Calculated properties

At the rev-vdW-DF2 level, an ordered monolayer of the carboxylic acid C7H6O2 (R-COOH → RCOO* + H*, R = phenyl, H* on a surface anion) on bare rutile SnO2(110) (remark: not checked against measurements; sensitive to the slab's thickness; a small difference, which magnifies errors) shows a differential reaction energy per molecule from 2.33 to 3.11 molecules/nm² (negative = favorable) of -2.2 eV and a differential reaction energy per molecule from 3.11 to 4.66 molecules/nm² (negative = favorable) of -1.7 eV.